When Zr2Se3 (P-31c) is calculated with r2SCAN, the imaginary part of the interband dielectric function at 3 eV is 6.7 and the imaginary part of the interband dielectric function at 5 eV is 7.0.
We ran r2SCAN on Y2Rh2Zn (Immm) and found that its imaginary part of the interband dielectric function at 3 eV is 15 and its imaginary part of the interband dielectric function at 5 eV is 6.4.
We ran r2SCAN on TiVMoZn (No. 99) and found that its imaginary part of the interband dielectric function at 3 eV is 20 and its imaginary part of the interband dielectric function at 5 eV is 10.
When ZrCoRuSn (F-43m) is calculated with r2SCAN, the imaginary part of the interband dielectric function at 0.5 eV is 31, the imaginary part of the interband dielectric function at 0.75 eV is 20, the imaginary part of the interband dielectric function at 1 eV is 12, the imaginary part of the interband dielectric function at 1.25 eV is 14, the imaginary part of the interband dielectric function at 1.5 eV is 14 and the imaginary part of the interband dielectric function at 2 eV is 11.
When Ni8AlGe2 (No. 12) is calculated with r2SCAN, the imaginary part of the interband dielectric function at 0.5 eV is 80, the imaginary part of the interband dielectric function at 0.75 eV is 50, the imaginary part of the interband dielectric function at 1 eV is 37, the imaginary part of the interband dielectric function at 1.25 eV is 30, the imaginary part of the interband dielectric function at 1.5 eV is 24 and the imaginary part of the interband dielectric function at 2 eV is 15.
We ran r2SCAN on YRh5Sb2 (Immm) and found that its imaginary part of the interband dielectric function at 0.5 eV is 71, its imaginary part of the interband dielectric function at 0.75 eV is 37, its imaginary part of the interband dielectric function at 1 eV is 33, its imaginary part of the interband dielectric function at 1.25 eV is 35, its imaginary part of the interband dielectric function at 1.5 eV is 35 and its imaginary part of the interband dielectric function at 2 eV is 27.
We ran r2SCAN on HfRuSi (P-62m) and found that its imaginary part of the interband dielectric function at 0.5 eV is 13, its imaginary part of the interband dielectric function at 0.75 eV is 21, its imaginary part of the interband dielectric function at 1 eV is 20, its imaginary part of the interband dielectric function at 1.25 eV is 20, its imaginary part of the interband dielectric function at 1.5 eV is 17 and its imaginary part of the interband dielectric function at 2 eV is 22.
We ran r2SCAN on RhCu7 (Fm-3m) and found that its imaginary part of the interband dielectric function at 3 eV is 8.5 and its imaginary part of the interband dielectric function at 5 eV is 5.7.
When Rh2FeGa (Fm-3m) is calculated with r2SCAN, the imaginary part of the interband dielectric function at 0.5 eV is 10, the imaginary part of the interband dielectric function at 0.75 eV is 14, the imaginary part of the interband dielectric function at 1 eV is 15, the imaginary part of the interband dielectric function at 1.25 eV is 15, the imaginary part of the interband dielectric function at 1.5 eV is 20 and the imaginary part of the interband dielectric function at 2 eV is 25.
When LiMgPdSn-type MnFeCoGe is calculated with r2SCAN, the imaginary part of the interband dielectric function at 0.5 eV is 27, the imaginary part of the interband dielectric function at 0.75 eV is 11, the imaginary part of the interband dielectric function at 1 eV is 15, the imaginary part of the interband dielectric function at 1.25 eV is 10, the imaginary part of the interband dielectric function at 1.5 eV is 16 and the imaginary part of the interband dielectric function at 2 eV is 20.
We ran r2SCAN on BaNi5Si3 (No. 63) and found that its imaginary part of the interband dielectric function at 3 eV is 8.2 and its imaginary part of the interband dielectric function at 5 eV is 6.3.
We ran r2SCAN on Ti2Nb8Mo (C2/m) and found that its imaginary part of the interband dielectric function at 3 eV is 18 and its imaginary part of the interband dielectric function at 5 eV is 16.